According to r2SCAN+rVV10, a single Mn atom on free-standing graphene with a V4 pore formed by removing a C atom together with its three nearest neighbours, 6 rim atoms each capped by one H (at the highest point of the minimum-energy path through the sheet) has an out-of-plane distance from the center plane of the sheet of 0.61 angstrom, a Bader charge on the Mn atom of 1.06 e, a Hirshfeld-partitioned spin magnetization on Mn of 4.61 μB, a total spin magnetic moment of 5 μB and a closest Mn–H distance of 2.17 angstrom. According to r2SCAN+rVV10, one Ta atom on free-standing monolayer h-BN with a single B vacancy, at 4% biaxial tension (at the transition state for passing through) has an out-of-plane distance from the center plane of the sheet of 0.01 angstrom, a Bader charge on the Ta atom of 1.61 e, a Hirshfeld-partitioned spin magnetization on Ta of 0.00 μB, a total spin magnetic moment of 0.0 μB, a closest Ta–N distance of 1.88 angstrom and a structural deformation energy of the sheet of 0.74 eV.